DFT results

## Zn₈SeTe₇ in Pmm2, +2.4% shear deformation between [100] and [001]
hybrid DFT (HSE06) results
onset of strong absorption (10 per μm): 3.215 eV
reflectance at 589 nm: 24.44 %
refractive index at 589 nm: 2.955
refractive index at 193 nm: 1.655

## AgH2OCl in Pmma
MGGAC results
onset of strong absorption (10 per μm): 4.783 eV
reflectance at 589 nm: 8.114 %
refractive index at 589 nm: 1.797
extinction coefficient at 589 nm: 0.000
refractive index at 193 nm: 1.928
extinction coefficient at 193 nm: 0.506

## lutetium chloride in Pmmn
HSE06+D3 results
onset of strong absorption (10 per μm): 5.745 eV
reflectance at 589 nm: 7.728 %
refractive index at 589 nm: 1.770
extinction coefficient at 589 nm: 0.000
refractive index at 193 nm: 2.043
extinction coefficient at 193 nm: 0.144

## InGeP in P3m1
hybrid DFT (HSE06) results
onset of strong absorption (10 per μm): 2.263 eV
reflectance at 589 nm: 35.24 %
refractive index at 589 nm: 3.892
extinction coefficient at 589 nm: 0.328
refractive index at 193 nm: 1.506
extinction coefficient at 193 nm: 2.795

## Cs2NaRhF6 in Fm-3m
DFT (r2SCAN) results
onset of strong absorption (10 per μm): 5.601 eV
reflectance at 589 nm: 6.227 %
refractive index at 589 nm: 1.665
extinction coefficient at 589 nm: 0.000
refractive index at 193 nm: 2.169
extinction coefficient at 193 nm: 0.023

## ε-iron monosilicide, -4.5% equibiaxial strain in (110)
hybrid DFT (HSE06) results
onset of strong absorption (10 per μm): 2.223 eV
extinction coefficient at 193 nm: 1.897

## ZrSeTe in I2₁2₁2₁
evGW@r2SCAN results
onset of strong absorption (10 per μm): 3.000 eV
reflectance at 589 nm: 20.68 %
refractive index at 589 nm: 2.668
extinction coefficient at 589 nm: 0.000
refractive index at 193 nm: 1.479
extinction coefficient at 193 nm: 1.718

## Cs₃SF in Pm-3m
GW (G0W0@r2SCAN) results
remark: doubtful: the result may have an error that comes from the set-up or the analysis
onset of strong absorption (10 per μm): 4.299 eV
reflectance at 589 nm: 8.898 %
refractive index at 589 nm: 1.850
refractive index at 193 nm: 1.098
extinction coefficient at 193 nm: 0.605

## PtS₂O₈ in C2/m
TASK results
onset of strong absorption (10 per μm): 3.305 eV
reflectance at 589 nm: 13.34 %
refractive index at 589 nm: 2.151
extinction coefficient at 589 nm: 0.000
refractive index at 193 nm: 1.331
extinction coefficient at 193 nm: 0.589

## Pd₂Se₃ in Cmcm
TASK results
onset of strong absorption (10 per μm): 1.415 eV
reflectance at 589 nm: 40.98 %
refractive index at 589 nm: 3.770
extinction coefficient at 589 nm: 1.672
refractive index at 193 nm: 1.655
extinction coefficient at 193 nm: 1.401

## rhombohedral double perovskite Ba₂BiTaO₆, external pressure of 6 GPa
DFT (r2SCAN) results
onset of strong absorption (10 per μm): 3.563 eV
reflectance at 589 nm: 16.73 %
refractive index at 589 nm: 2.384
extinction coefficient at 589 nm: 0.000
refractive index at 193 nm: 2.145
extinction coefficient at 193 nm: 1.585

## La₂PbI₂ in R-3m, -1% equibiaxial strain in (001)
HSE06+D3 results
onset of strong absorption (10 per μm): 1.028 eV
reflectance at 589 nm: 23.50 %
refractive index at 589 nm: 2.441
extinction coefficient at 589 nm: 0.961
refractive index at 193 nm: 1.804
extinction coefficient at 193 nm: 1.871

## CsNaI2O6 in Pm
DFT (PBEsol) results
onset of strong absorption (10 per μm): 3.211 eV
reflectance at 589 nm: 14.80 %
refractive index at 589 nm: 2.250
extinction coefficient at 589 nm: 0.000
refractive index at 193 nm: 1.779
extinction coefficient at 193 nm: 0.872

## hafnium germanate in Cmmm
hybrid DFT (HSE06) results
onset of strong absorption (10 per μm): 6.742 eV
reflectance at 589 nm: 10.47 %
refractive index at 589 nm: 1.957
extinction coefficient at 589 nm: 0.000
extinction coefficient at 193 nm: 0.098

## tetragonal bismuth titanate, external pressure of 7.5 GPa
r2SCAN0 results
remark: doubtful: the result may have an error that comes from the set-up or the analysis
onset of strong absorption (10 per μm): 5.431 eV
reflectance at 589 nm: 17.38 %
refractive index at 589 nm: 2.430
refractive index at 193 nm: 3.694
extinction coefficient at 193 nm: 1.204
observed: Bi4Ti3O12 (phase not stated) at ambient pressure: refractive index = 2.59 (single crystal)

## silver tetrachloroaurate in C2/m, cell parameters taken from AgAuBr₄
HSE06+D3(BJ) results
onset of strong absorption (10 per μm): 2.319 eV
reflectance at 589 nm: 14.67 %
refractive index at 589 nm: 2.242
extinction coefficient at 589 nm: 0.017
refractive index at 193 nm: 0.881
extinction coefficient at 193 nm: 0.527